Simulation summary

SrAu2Si2 in I4/mmm | DFT-r2SCAN | Tc with μ* = 0.10: 1.2 K | Tc with μ* = 0.16: 0.32 K
Sr3Ta4O12 in Im-3 | PBEsol + SOC | Tc with μ* = 0.10: 0.00 K | Tc with μ* = 0.16: 0.00 K
ThRh2B2C in I4/mmm | PBEsol + SOC | Tc with μ* = 0.10: 0.00 K | Tc with μ* = 0.16: 0.00 K
BaSn in No. 63 | DFT-r2SCAN | Tc with μ* = 0.10: 0.00 K | Tc with μ* = 0.16: 0.00 K
HfN2Ti in No. 123 | PBEsol + SOC | Tc with μ* = 0.10: 15 K | Tc with μ* = 0.16: 9.4 K
Li8Pb3 in No. 166 | DFT-r2SCAN | Tc with μ* = 0.10: 0.00 K | Tc with μ* = 0.16: 0.00 K
Pd3Ti2 in No. 63 | DFT-r2SCAN | Tc with μ* = 0.10: 0.52 K | Tc with μ* = 0.16: 0.00 K
Cu3Si in No. 59 | DFT-r2SCAN | Tc with μ* = 0.10: 0.00 K | Tc with μ* = 0.16: 0.00 K
Ca2Pt2Cd in Immm | PBEsol + SOC | Tc with μ* = 0.10: 0.00 K | Tc with μ* = 0.16: 0.00 K
AuY2 in No. 62 | DFT-r2SCAN | Tc with μ* = 0.10: 0.83 K | Tc with μ* = 0.16: 0.18 K
N8TaTi7 in No. 225 | DFT-r2SCAN | Tc with μ* = 0.10: 20 K | Tc with μ* = 0.16: 14 K
AsTe in Fm-3m | PBEsol + SOC | Tc with μ* = 0.10: 8.2 K | Tc with μ* = 0.16: 5.3 K
MgPdPt4Sb in No. 123 | PBEsol + SOC | Tc with μ* = 0.10: 0.00 K | Tc with μ* = 0.16: 0.00 K
Ni2ScSi2 in No. 139 | DFT-r2SCAN | Tc with μ* = 0.10: 0.42 K | Tc with μ* = 0.16: 0.00 K
Bi2SbTe in No. 166 | PBEsol + SOC | Tc with μ* = 0.10: 3.3 K | Tc with μ* = 0.16: 1.8 K
A15 IrNb3 | DFT-r2SCAN | Tc with μ* = 0.10: 2.1 K | Tc with μ* = 0.16: 0.58 K
AgLaSb2 in No. 129 | DFT-r2SCAN | Tc with μ* = 0.10: 0.24 K | Tc with μ* = 0.16: 0.00 K
RhSi3Th in No. 107 | PBEsol + SOC | Tc with μ* = 0.10: 0.49 K | Tc with μ* = 0.16: 0.00 K
β-SiZr | DFT-r2SCAN | Tc with μ* = 0.10: 0.00 K | Tc with μ* = 0.16: 0.00 K
Nb3RuTi2 in No. 194 | DFT-r2SCAN | Tc with μ* = 0.10: 0.47 K | Tc with μ* = 0.16: 0.00 K
N4NbTi3 in No. 221 | DFT-r2SCAN | Tc with μ* = 0.10: 26 K | Tc with μ* = 0.16: 19 K
B2 HfRu in Pm-3m | DFT-r2SCAN | Tc with μ* = 0.10: 0.00 K | Tc with μ* = 0.16: 0.00 K
ZrTa2Al4 in I4/mmm | PBEsol + SOC | Tc with μ* = 0.10: 0.00 K | Tc with μ* = 0.16: 0.00 K
PtZn3 in No. 139 | DFT-r2SCAN | Tc with μ* = 0.10: 0.28 K | Tc with μ* = 0.16: 0.00 K